[PET-OMAD-S (machine-learned potential)] HfZrH4 in P4/mmm: cell volume per atom = 8.7 Å3/atom
[DD-r2SCANH] YAlO3 in P3m1, No. 156, -3% biaxial strain in the (0001) plane: computed bandgap = 6.01 eV
[optB88-vdW] Ti2Co in I4/mmm, No. 139: density of states N(E) averaged over approximately E_F ± 0.2 eV = 0.898 states/eV per atom, average electron speed at the Fermi level = 2.712 10⁵ m/s, degree of spin polarisation around E_F = 4.64 %, largest on-site spin moment = 0.233 Bohr magnetons
[DFT-PBEsol] Ta4W3 in P6/mmm, No. 191: cell volume per atom = 17.4 Å3/atom
[DFT-PBEsol] CaY2InS in P4/mmm: density = 4.458 g cm⁻³, ⟨d_NN⟩ = 2.783 Å, unit-cell parameter a = 5.143 Å, lattice constant c = 5.138 Å, average nearest-neighbor distance at the 2-coordinate Y site = 2.571 Å
[DFT-PBEsol] HfAs2O6F2 in P-3m1, No. 164, on the lattice of HfP2O6F2: computed bandgap = 4.14 eV
[PET-MAD-S 1.6 (machine-learned potential)] ScRhAu2 in P4/mmm, No. 123, -1.5% uniaxial strain along [110]: lowest q = 0 optical phonon frequency ν_opt (minus sign if imaginary) = 91.98 cm-1
[BLYP] SnGe4 in R3m, No. 160: density of states N(E) averaged over approximately E_F ± 0.2 eV = 0.095 states/eV per atom
[DFT-HSE06] Sr3Mg2CoO6 in C2, No. 5: largest on-site spin moment = 2.529 Bohr magnetons, ΔH_mix relative to SrMgO2 (P3121) and SrCoO2 (P3121) = -3.573 meV atom⁻¹
[PET-OMat-S (machine-learned potential)] Ca2Cu2Sn in Cmmm, No. 65, on the lattice of Y2Cu2Sn (remark: without LO-TO splitting): highest optical phonon frequency at Γ = 209 cm-1
[DFT-r2SCAN] Sr2Mg2PdPtSi4 in C222, No. 21, +2.25% biaxial strain in the (100) plane: cell volume per atom = 20.2 Å3/atom
[PBEsol+U] MgZnS2 in P3m1, No. 156, +3% uniaxial strain along [1-100]: E_strained − E_unstrained = 3.794 meV atom⁻¹, applied uniaxial stress (σ > 0 for tension) = 2.074 GPa